DFT results

crystal & symmetry & theory & remark & ΔE_f [eV/atom] \\
\hline
Sn2ZrGeO8 & I-4 & GGA-PBE & - & -2.0 \\
Pb2SeTe & R-3m & revTPSS & doubtful: it includes the strain energy of another functional's geometry & -0.5 \\
AgNaO2 & C2/m & MACE-MPA-0 (machine-learned potential) & - & -0.8 \\
LaLi5Si4 & P4/m & GGA-PBE & doubtful: it includes the strain energy of another functional's geometry & -0.1 \\